Q: What does DFT-r2SCAN give for fcc Al(111) dosed at random with O to 3.6 atoms/nm² and then annealed (arithmetic mean, n = 2 samples, simulation cell 111 Å² in area) (remark: the samples are probably one ordered structure)?
A: The mean Al-O bond length at the interface with the substrate, added-atom bonds only is 1.83 Å.

Q: What does r²SCAN-D4//ωB97X-D3(BJ) give for the reaction HfHF2(g) → HfF2(g) + H(g) (remark: not checked against measurements; the spin-orbit correction may lower a closed shell slightly too much)?
A: The D_0 is 3.13 eV.

Q: What does ωB97X-D3(BJ) give for the gas-phase encounter complex of MoOCl4 and Si(CH3)(OSiH3)3 leading to MoO(CH3)Cl3 and SiCl(OSiH3)3 (singlet; second reactant: a molecular model of a methyl; surface modeled: a low-k organosilicate)?
A: The r_Mo–Cl (bond cleaved in the reaction) is 2.29 Å, the MBO of the Mo–Cl bond that breaks in the reaction is 1.05, the r_Si–C (bond cleaved in the reaction) is 1.84 Å, the MBO of the Si–C bond that breaks in the reaction is 1.25, the distance between the Mo and C atoms that become bonded in the reaction is 4.20 Å and the Mo-C Mayer bond order (bond formed by the reaction) is 0.00.

Task: estimate the transition-state theory on HSE06-D3(BJ)//r²SCAN+rVV10 result for the reaction PH3 → PH2* + H* (opening one of the surface's Si-Ge bonds) on 2×1 reconstruction of the Si0.5Ge0.5 (100) surface terminated with one hydrogen per dimerized atom (surface cell area 1.22 nm², p = 10 Pa) (remark: r2SCAN+rVV10 missed its lab check on sticking probabilities; one random arrangement of the alloy).
Answer: Arrhenius activation energy of the surface reaction starting from the adsorbed state at 250 °C 1.54 eV, base-10 logarithm of the unimolecular rate constant from the adsorbed state in s⁻¹ at 250 °C -3.8, log10 of the backward rate constant (s⁻¹) at 250 °C -2.9 and log10 of the site-normalised forward rate (s⁻¹) at 250 °C, reverse step neglected -11.3